According to HSE06 with spin-orbit coupling, Ag2HgSnTeSe3 (P1) has an overall share of the valence edge's spins on one axis in HSE06 of 96 %, a spin splitting at the conduction edge in HSE06 of 15 meV, a linear coefficient of the conduction edge's spin splitting in HSE06 of 1.35 eV Å, a share of Rashba's pattern in the conduction edge's spins in HSE06 of 94 %, a share of the conduction edge's spins on one axis in HSE06 of 74 % and an overall share of the conduction edge's spins on one axis in HSE06 of 73 %.